First-principles data

r²SCAN+rVV10 gives Ti2RuO7 [Cmc21] a net moment of 0.00 μB per atom.
DFT-r2SCAN predicts that TiWSn2 [No. 164] has a net moment of 0.07 μB per atom.
DFT-r2SCAN gives Y2PtO5 [P3m1] a net moment of 0.00 μB per atom.
r²SCAN+rVV10 predicts that ScC3Bi4 [No. 123] has a net moment of 0.00 μB per atom.